First-principles data

| Formula | Symmetry | Case | Method | Lowest ω_opt(Γ) (< 0 if imaginary) [cm^-1] |
|---|---|---|---|---|
| HfNBr | - | two-dimensional crystal | PBEsol | 47.92 |
| monoclinic SnSiGe | Cm, monoclinic | +0.8% biaxial strain parallel to (100) | SevenNet-l3i5 (machine-learned potential) | 63.93 |